First-principles data

When nitrogen vacancy near the interface of (0001)-oriented GaN with HfO2 (GaN side of interface 2, the N-face (000-1) of GaN facing HfO2, 0.9 Å in, 3 Ga and 1 Hf neighbours) is calculated with HSE06 (remark: one site in one model), the net spin moment (charge state +1) is 0.00 μB and the shortest distance across the vacancy, Ga-Ga (charge state +1) is 2.81 Å.
When the reaction Al(N(CH3)2)2(iPr-amd)* → Al(N(CH3)2)2* + iPr-amd* on Al/Cu-terminated θ-CuAl2(101) (iPr-amd: N,N'-diisopropylacetamidinate) is calculated with rev-vdW-DF2 (remark: the surface itself rearranges; DFT didn't follow the whole path), the Al-N distance in the transition state (breaking bond) is 2.79 Å, the magnitude of the transition state's imaginary frequency (rigid slab) is 65 cm-1, the net Bader charge on the adsorbate in the transition state is -0.84 e and the zero-point correction to the forward barrier is -0.04 eV.
We ran PBEsol on r2SCAN geometries on Fe diffusing by the vacancy mechanism in ScAl (space group Pm-3m) (substitutional on the Sc site, paired with a Sc vacancy, chemical potentials limited by the elemental phases or spontaneous vacancy formation, competing compounds neglected) (remark: the same calculation in r2SCAN missed its lab check; may not be converged with the cell's size; diffusion in real samples may be far faster) and found that its activation energy of diffusion with equilibrium vacancies (Sc-rich) is 2.55 eV and its activation energy of diffusion with equilibrium vacancies (Al-rich) is 1.61 eV.
We ran rev-vdW-DF2 on the reaction NbF5* → NbF4* + F* on Si-terminated NbSi2(10-12) precovered with 3.3 N(CH3)2 per nm² (lateral cell area: 1.53 nm²) (remark: this method missed its lab check on clean surfaces' barriers; the surface itself rearranges; the search may have missed a lower arrangement of the layer) and found that its energy of the transition state relative to the gas-phase reactant is -0.88 eV and its energy of the transition state less that on the clean surface, both relative to the gas is -0.19 eV.
When the reaction Zr* + 4 F* + 3 HBr(g) → ZrFBr3(g) + 3 HF(g) at the added Zr atom (originally bonded to 6 F) on β-ZrF4(100) carrying one extra ZrF4 formula unit (A = 1.54 nm² per surface cell) is calculated with ωB97M-V//r2SCAN+rVV10 (remark: r2SCAN+rVV10 missed its lab check on which materials etch), the overall reaction energy per atom removed is 2.69 eV.
We ran harmonic transition-state theory on RPBE//rev-vdW-DF2 on the reaction Ru(acac)2(CO)2* + O* → Ru(acac)(CO)2* + CH3C(O)2CHC(CH3)O* on Ru(0001) precovered with 7.5 O per nm² (1.59 nm² cell, acac: acetylacetonate) (remark: the barrier may be too low, as DFT didn't follow the whole path; DFT didn't follow the whole path; may be too fast, as any rise to the separated fragments isn't counted) and found that its log10 of the forward rate constant in s⁻¹ (200 °C, per site at unit coverages) is -12.3, its log10 of the forward rate constant in s⁻¹ (300 °C, per site at unit coverages) is -7.8 and its log10 of the forward rate constant in s⁻¹ (400 °C, per site at unit coverages) is -4.7.
We ran rev-vdW-DF2 on RhCl(PF3)2 on Zn/Rh(111) at an Zn precoverage of 15.9 atoms/nm² (lateral cell area: 1.57 nm²) (remark: it may split as it lands) and found that its net Bader charge on the adsorbate is -0.94 e, its work function change on adsorption is 0.67 eV and its highest harmonic wavenumber of the adsorbate is 838 cm-1.
When Hf on Al's site next to Mg on Al's site in wurtzite AlN (space group P63mc) (charge +1, spin 1/2, about Cs symmetry, nucleus: N with 4 Al at 1.89 to 1.90 Å, 2.89 Å from the atom with the most spin) is calculated with r2SCAN on HSE06 geometries, the quadrupole coupling eQVzz/h of ¹⁴N is 0.45 MHz and the net spin on the atom (in its Voronoi cell) is 0.068 electrons.
We ran r2SCAN with HSE06 band edges on a Re_Zr center in zircon (ZrSiO4) (remark: spin-orbit coupling matters here, and is left out; less sure for a partly filled d or f shell; the host's gap may be too narrow) and found that its transition level above valence band (+3/+2) is 1.06 eV, its transition level below conduction band (+3/+2) is 5.39 eV, its transition level above valence band (+2/+1) is 2.13 eV, its transition level below conduction band (+2/+1) is 4.32 eV, its transition level above valence band (+1/0) is 3.16 eV and its transition level below conduction band (+1/0) is 3.29 eV.
We ran r2SCAN+rVV10//rev-vdW-DF2 on the surface step AlH(CH3)2Cl* + NiCl* → Al(CH3)2Cl* + NiHCl* on the aluminum-terminated (10-11) face of Ni2Al3 (remark: the same calculation in rev-vdW-DF2 missed its lab check; no saddle was found on the path) and found that its energy of the proposed path's top above the separately adsorbed reactants is 0.30 eV.
When the gas-phase reaction MoH2Cp2 + Si(OH)(CH3)(OSiH3)2 → MoH(OSi(CH3)(OSiH3)2)Cp2 + H2 (second reactant: a molecular model of a silanol beside a methyl; surface modeled: a low-k organosilicate) is calculated with transition-state theory with Eckart tunneling on PBE0-D3(BJ)//ωB97X-D3(BJ) (remark: not checked against measurements), the log10 of the rate constant in cm³ molecule⁻¹ s⁻¹ (100 °C, high-pressure limit) is -39.8, the log10 of the rate constant in cm³ molecule⁻¹ s⁻¹ (200 °C, high-pressure limit) is -34.9, the log10 of the rate constant in cm³ molecule⁻¹ s⁻¹ (300 °C, high-pressure limit) is -31.6 and the log10 of the rate constant in cm³ molecule⁻¹ s⁻¹ (400 °C, high-pressure limit) is -29.3.
We ran RPBE//rev-vdW-DF2 on Ru(CO)5 adsorbed on Al-terminated RuAl(100) precovered with 5.0 C2H5 per nm² (1.61 nm² cell) (remark: the same calculation in rev-vdW-DF2 missed its lab check on clean surfaces) and found that its adsorption energy (negative if bound) is 2.28 eV and its change in adsorption energy from the clean surface (positive if weaker) is 2.68 eV.
We ran r2SCAN on HSE06 geometries on a Nb_Zr center in monoclinic ZrO2 (space group P2_1/c) (charge -1, spin 1, about C1 symmetry, nucleus: Nb with 7 O at 2.11 to 2.28 Å, part of the defect and with the most spin) (remark: not checked against measurements; the sign means little, as η is near 1) and found that its quadrupole coupling eQVzz/h of ⁹³Nb is 39.3 MHz.
We ran DD-r2SCAN + one-dimensional multiphonon theory with HSE06 coupling on Sr_Hf-V_O in monoclinic HfO2 (space group P2_1/c) (O site with 3 Hf ligands, mean bond length 2.08 Å, net spin moment 1 μB when the charge is +1 and 0 μB when it is 0) (remark: one charge is never the lowest (negative U); the host also self-traps holes; from an extrapolated curve; near or past the s-wave limit, so it only shows fast capture; such values missed their lab check badly, and real capture can be far faster) and found that its direct multiphonon capture cross-section at 300 K (hole capture at charge 0) is 6.8e-14 cm².
When Re on Si's site in beta-Si3N4 (space group P63/m) is calculated with HSE06 (remark: spin-orbit coupling matters here, and is left out; less sure for a partly filled d or f shell; the host's gap may be too narrow), the transition level below conduction band (-1/-3) is 1.46 eV, the transition level above valence band (-3/-4) is 5.24 eV and the transition level below conduction band (-3/-4) is 0.53 eV.
We ran HSE06 on a Ge_Cd center in ordered Mg0.75Cd0.25Te (space group P-43m) (alloy with ordered site occupancies) and found that its highest stable charge is 2 e and its lowest stable charge is 0.00 e.
We ran r²SCAN on an Al atom (bonded to 4 O at 1.73 to 1.98 Å; 2.1 Å from the defect's centre; 3.6 Å into the amorphous Al2O3 from the electrode's outer plane) at an O vacancy (2.1 Å into the amorphous Al2O3 from the electrode's outer plane) in a stack of amorphous Al2O3 film with TiN(001) top and bottom electrodes and 5.2 × 10¹⁴ cm⁻² of extra oxygen (remark: one small model of the interface; the stack has a lower, rebuilt form) and found that its Bader charge of Al (ground state) is 2.57 e and its gain of electrons on the atom with a core hole (in the bands within about 1 eV of the Fermi level) is 0.18.
When F on O's site next to Zn on Sn's site in rutile SnO2 (space group P42/mnm) (charge 0, spin 1/2, about Cs symmetry, nucleus: O with 2 Sn at 2.14 to 2.16 Å and 1 Zn at 2.30 Å, with the most spin) is calculated with r2SCAN on HSE06 geometries, the quadrupole coupling eQVzz/h of ¹⁷O is -11.5 MHz and the net spin on the atom (in its Voronoi cell) is 0.803 electrons.
When the aqueous equilibrium [Ge(H3SiO4)2(OH)2] + 2 H2O ⇌ [Ge(H3SiO4)2(OH)3(H2O)]⁻ + H⁺ (ligand, in any protonation state: silicate) is calculated with PBE0-D3(BJ)/SMD//B3LYP-D4 with 12 explicit outer waters (remark: the same calculation in ωB97M-V/SMD missed its lab check; the method's mean absolute error on like measurements is 2.2 log units), the pKa at 25 °C is 7.3.
When a C atom (in C4H12NSi; bonded to 3 H and N; one of 2 alike) of reacted SiMe2(NMe2)2 (split into C4H12NSi (on Ta), C2H5N (on Ta) and H (on Ta)) on bare Ta(110) (coverage 0.81 per nm²) is calculated with r2SCAN on r2SCAN+rVV10 geometries (remark: other products may be lower), the Bader charge of C (ground state) is 0.28 e, the Bader charge of C (with the core hole, counting its charge) is -0.80 e, the adsorbate's gain of Bader electrons with the core hole (which overstates the charge transfer) is 0.58 and the range of the initial-state C 1s shifts over the like atoms (highest less lowest) is 0.14 eV.
When the recoil ejection of Si from the surface of clean Si(100)-p(2×2) buckled-dimer surface after addition of 10.2 Cl atoms per nm² (kick along the outward normal to the Si atom and not to its ligands, which has 1 Si-Si and 3 Si-Cl bonds to the surface or its ligands and lies 1.03 Å below the highest atom, 1.18 nm² cell at 0 K) is calculated with r2SCAN molecular dynamics (remark: not checked against measurements), the outward kinetic energy left to the SiCl3 once it has escaped (estimated after a recoil of 15.18 eV) is 2.18 eV, the outward kinetic energy left to the Si once it has escaped (estimated after a recoil of 16.01 eV) is 0.88 eV and the outward kinetic energy left to the Si once it has escaped (estimated after a recoil of 18.25 eV) is 3.29 eV.
When the reaction IrCp(CO)2* → IrCp(CO)* + CO* on Ir(111) precovered with 3.7 NH per nm² (1.61 nm² cell) is calculated with harmonic transition-state theory on optB88-vdW//rev-vdW-DF2 (remark: the same calculation in rev-vdW-DF2 missed its lab check on clean surfaces' barriers; the layer has a lower arrangement that the search missed; the search may have missed a lower arrangement of the layer; may be too fast, as any rise to the separated fragments isn't counted), the log10 of the reaction probability per collision from the gas (300 °C, if the layer doesn't block it) is 0.0.
When a C atom (bonded to 1 N at 1.57 Å and 3 Si at 1.90 to 1.94 Å; bonded to the added N; 1.4 Å into the 4H-SiC from the interface at the Si face (0001) of 4H-SiC) at a Si dangling bond (backed by three C) with N in place of the Si (charge 0; 1.1 Å into the 4H-SiC from the interface at the Si face (0001) of 4H-SiC) in a stack of SiO2 on the (0001) and (000-1) surfaces of 4H-SiC is calculated with r2SCAN ΔSCF on HSE06 geometries (remark: atoms' shifts narrowly missed their lab check; one small model of the interface), the core-level C 1s binding-energy shift (relative to the same atom without the defect) is 1.32 eV.
We ran r²SCAN on an O atom (bonded to 2 In and 2 Zn; 3.90 Å from the defect) at interstitial H (charge +1; as a hydroxyl; nearest metals Zn at 2.4 Å, Ga at 2.5 Å, Zn at 2.5 Å, In at 2.9 Å and In at 3.1 Å) in amorphous In-Ga-Zn oxide (In:Ga:Zn = 3:2:1) (remark: such values missed their lab check; a learned potential made the glass) and found that its quadrupole coupling C_Q of ¹⁷O is 2.50 MHz and its field-gradient asymmetry η is 0.40.